Computed values

| crystal | system | functional | remark | result |
|---|---|---|---|---|
| Si₄O₅N₂ on (001)-oriented Si | Si dangling bond (backed by three Si, a model of the Pb1 centre) near the interface, z = 1.1 Å into Si, with z = 0 at interface 2 | HISS | one site in one model; the same calculation in HSE06 failed its lab check | thermodynamic transition level ε(+1/0) relative to the Si valence band maximum 0.22 eV |
| H interstitial near the interfaces of a HfO₂/SiO₂/Si(001) gate stack | depth 0.7 Å in Si at interface 1 (top (001) Si face against SiO₂), bonded to 2 Si in charge state +1 and to 1 Si in charge state -1 | HISS | one site in one model; the same calculation in HSE06 missed its lab check | thermodynamic transition level ε(+1/-1) relative to the Si valence band maximum 1.15 eV |
| non-bridging O with a dangling bond, bonded to one Si, near the SiO₂/Si(001) interface of model 4 | a-SiO₂ side of interface 1, d = 7.4 Å | HSE06 hybrid DFT | one site in one model; this method missed its lab check | thermodynamic transition level ε(0/-1) relative to the Si valence band maximum 0.01 eV; (0/-1) charge transition level below the CBM of Si 1.11 eV; defect level (0/-1) above E_V of a-SiO₂ 3.59 eV; (0/-1) charge transition level below the CBM of amorphous SiO₂ 3.88 eV |
| H_i close to the Si(111)–Si₃N₄ boundary | z = 3.3 Å into a-Si₃N₄ (z = 0 at interface 1), nearest bonded atoms 1 N at q = +1 and 1 Si at q = -1 | HSE06 hybrid DFT | one site in one model; one charge is only metastable; this method missed its lab check | thermodynamic transition level ε(+1/-1) relative to the Si valence band maximum 1.25 eV; (+1/-1) charge transition level below the CBM of Si -0.12 eV; defect level (+1/-1) above E_V of a-Si₃N₄ 2.72 eV; (+1/-1) charge transition level below the CBM of amorphous Si₃N₄ 1.72 eV |
| V_Si near the interface of Si₀.₇₅Ge₀.₂₅ grown pseudomorphically on Si(001) | d = 4.8 Å into Si from interface 1, 4 bonded Si neighbours | HSE06 hybrid DFT | one site in one model; one charge is only metastable; this method missed its lab check | thermodynamic transition level ε(+1/0) relative to the Si valence band maximum 0.16 eV; (+1/0) charge transition level below the CBM of Si 0.96 eV |
| interstitial H near the interface of Hf0.5Zr0.5O2/SiO2 on Si(001) | 6.5 Å into the Si from interface 1, the upper (001) face of Si against SiO2, bonded to 2 Si at charge +1, bonded to 1 Si at charge -1 | TASK | one site in one model; its depth differs with its charge; the same calculation in HSE06 missed its lab check | thermodynamic transition level ε(+1/-1) relative to the Si valence band maximum 0.66 eV |
| O vacancy with added 2 H near the interface of Al2O3 on Si(001) | 0.2 Å into the amorphous Al2O3 from interface 1, the upper (001) face of Si against Al2O3 | TASK | one site in one model; one charge is only metastable; the passivant doesn't stay bonded at the defect; includes a wider rearrangement of the stack; its depth differs with its charge; the same calculation in HSE06 missed its lab check | thermodynamic transition level ε(+2/0) relative to the Si valence band maximum -0.43 eV |
| an N dangling bond (backed by two Si) near the interface of Si2N2O on Si(001) | 4.7 Å into the amorphous Si2N2O from interface 2 | TASK | one site in one model; one charge is only metastable; the same calculation in HSE06 missed its lab check | thermodynamic transition level ε(0/-1) relative to the Si valence band maximum -0.74 eV |
| O vacancy with added 2 H near the interface of HfO2 on Si(001) | 0.3 Å into the amorphous HfO2 from interface 1, the upper (001) face of Si against HfO2 | HSE06 hybrid DFT | one site in one model; a metastable level; the passivant doesn't stay bonded at the defect; its depth differs with its charge; this method missed its lab check | thermodynamic transition level ε(+4/+3) relative to the Si valence band maximum 0.06 eV |